Within HSE06, K2Li4SbAs (Pmm2) is found to have a calculated direct gap Eg^dir of 1.30 eV. Within HSE06, LiMnGeF7 (P2) is found to have a calculated direct gap Eg^dir of 4.34 eV. CrAl2Se4 (C2/m) was studied in HSE06, where its calculated direct gap Eg^dir equals 1.05 eV. MgThI5Br (P1) was studied in r2SCAN+U+rVV10, where its calculated direct gap Eg^dir equals 3.10 eV. Tm4Sr3O9 (R3) was studied in r2SCAN (remark: 4f levels left out), where its calculated direct gap Eg^dir equals 4.19 eV. Within HSE06, WLiCl6 (R3) is found to have a calculated direct gap Eg^dir of 1.24 eV. Within PBEsol, CaReO3 (Pnma) is found to have a calculated direct gap Eg^dir of 0.46 eV. MoCrY2O6 (P21/c) was studied in r2SCAN, where its calculated direct gap Eg^dir equals 1.97 eV.